Within r²SCAN, P on N's site at the prismatic stacking fault on (11-20) in GaN in P63mc (with a shift of 1/2[1-101], charge 0) is found to have a Bader charge of P (on the site nearest the fault plane) of -1.15 e, a distance from P to its nearest atom (on the site nearest the fault plane) of 2.186 Å, a Bader charge of P (far from the fault) of -1.12 e, a distance from P to its nearest atom (far from the fault) of 2.203 Å and a relaxation volume (far from the fault) of 14.5 Å³.
Within r²SCAN on r²SCAN+rVV10 geometries, a surface P atom (bonded to 3 In; level with the surface's top heavy atom; one of 6 alike) of bare, unpassivated (110) InP is found to have a Bader charge of P (ground state) of -0.80 e and a Bader charge of P (with the core hole, counting its charge) of -0.83 e.
Within r²SCAN on r²SCAN+rVV10 geometries, a P atom (in ClP; bonded to Cl, and to 3 Ir of the surface) of reacted PCl3 (split into ClP (on Ir) and 2 × Cl (on Ir)) on clean (111) surface of iridium (adsorbate coverage of 0.98 per nm²) (remark: other products may be lower) is found to have a Bader charge of P (ground state) of 0.76 e, a Bader charge of P (with the core hole, counting its charge) of 0.07 e and an adsorbate's gain of Bader electrons with the core hole (which overstates the charge transfer) of 1.41.
The N<sub>C</sub>–P<sub>Si</sub> center in 4H-SiC (4H polytype, charge 0, on the C site with 4 Si at 1.88 to 1.90 Å and the Si site with 4 C at 1.88 to 1.89 Å, atom: P with 3 C at 1.80 to 1.81 Å and 3 Si at 2.50 to 2.52 Å, part of the defect) was studied in r²SCAN, where its Bader charge of P (ground state) equals 1.32 e.
Within r²SCAN, the Mg<sub>Si</sub>–P<sub>Si</sub> center in beta-Si<sub>3</sub>N<sub>4</sub> in P6<sub>3</sub>/m, no. 176 (charge -1, atom: P with 4 N at 1.57 to 1.68 Å, part of the defect) is found to have a Bader charge of P (ground state) of 3.47 e.
The P<sub>S</sub>–H<sub>i</sub> center in 2H-MoS<sub>2</sub> (2H polytype, at the measured lattice, charge 0, atom: P with 1 H at 1.40 Å, 3 Mo at 2.37 Å and 1 S at 2.96 Å, part of the defect) was studied in r²SCAN, where its Bader charge of P (ground state) equals 0.15 e.
Within r²SCAN, O on P's site in zinc-blende GaP in F-43m (charge +1, atom: P with 4 Ga at 2.30 to 2.39 Å, 4.2 Å from the defect) is found to have a Bader charge of P (ground state) of -0.79 e and a change in the Bader charge of P (from the perfect crystal) of 0.01 e.
Within r²SCAN, (100) cleavage through a layer of substitutional P on Si sites in Si in Fd-3m, no. 227 (Γ_P = 1.69 nm⁻² (1 per 4 primitive 2D cells), cell charge q = 0, cut between atomic planes spaced by 1.36 Å, post-cleavage state with P on the geometry-optimized surface) is found to have a Bader charge of P of -1.24 e, a shortest P-Si distance of 2.297 Å, a height of P above the outermost host atom of -0.09 Å and a magnetic moment of P of 0.01 μB.